1. gas-phase reaction InCl2(NEt2) → InCl2(NHEt) + C2H4: CCSD(T)//PBE0-D3(BJ) (remark: not checked against measurements) molar enthalpy of reaction, Δ_rH_m, at 298 K 74.4 kJ/mol
2. addition channel of the gas-phase WO2Cl2 + H2 reaction leading to W(OH)2Cl2: PBE0-D3(BJ)//ωB97X-D3(BJ) (remark: not checked against measurements; strong spin-orbit coupling is left out) H(products) − H(reactants) at 298 K 93.6 kJ/mol
3. abstraction reaction RuOF4 + H → RuOF3 + HF in the gas phase: PBE0-D3(BJ)//ωB97X-D3(BJ) (remark: the same calculation in ωB97M-V missed its lab check on transition metals' reaction enthalpies) H(products) − H(reactants) at 298 K -273.5 kJ/mol
4. the gas-phase silylation SiH2Cl2 + SiH4 → SiH3SiH2Cl + HCl: ωB97M-V//ωB97X-D3(BJ) (remark: not checked against measurements) H(products) − H(reactants) at 298 K 101.5 kJ/mol, reaction free energy ΔG at 100 °C and 1 bar 95.6 kJ/mol, reaction free energy ΔG at 200 °C and 1 bar 93.9 kJ/mol, reaction free energy ΔG at 300 °C and 1 bar 92.1 kJ/mol, reaction free energy ΔG at 400 °C and 1 bar 90.1 kJ/mol
5. gas-phase protolysis Ru(C2H5)Cp(CO)2 + HI → RuCpI(CO)2 + C2H6: PBE0-D3(BJ)//ωB97X-D3(BJ) (remark: the same calculation in ωB97M-V missed its lab check on transition metals' reaction enthalpies) H(products) − H(reactants) at 298 K -144.8 kJ/mol
6. the gas-phase reaction Mo(CH2CHCH2)4 → Mo(CH2CHCH2)3 + CH2CHCH2: rev-vdW-DF2//PBE0-D3(BJ) (remark: not checked against measurements) 298 K enthalpy of reaction 207.1 kJ/mol
7. gas-phase reaction P(NEt2)3 + NH3 → P(NH2)(NEt2)2 + HNEt2: PBE0-D3(BJ) (remark: not checked against measurements) molar enthalpy of reaction, Δ_rH_m, at 298 K 4.5 kJ/mol, ΔrS(298 K, 1 bar) 42 J/(mol K)
8. gas-phase reaction MgEt2 + H2O → MgEt(OH) + C2H6: r2SCAN-D4//PBE0-D3(BJ) (remark: not checked against measurements) molar enthalpy of reaction, Δ_rH_m, at 298 K -158.9 kJ/mol